First-principles data

Compound; Space group; Functional; Result
CsTl2CeBr6; #14; r²SCAN+U; "dNN(Ce–Br) 2.91 Å; dNN(Tl–Br) 3.26 Å; dNN(Cs–Br) 3.49 Å"
Li2SiSeS2; #36; r²SCAN; "dNN(Si–S) 2.08 Å; dNN(Si–Se) 2.33 Å; dNN(Li–S) 2.42 Å"
Ca3Ir2As4; C2/m; r²SCAN; "dNN(Ir–As) 2.43 Å; dNN(Ca–As) 2.93 Å"
Cs3NaHg2Cl8; #164; r²SCAN+rVV10; "dNN(Hg–Cl) 2.39 Å; dNN(Na–Cl) 2.71 Å; dNN(Cs–Cl) 3.28 Å"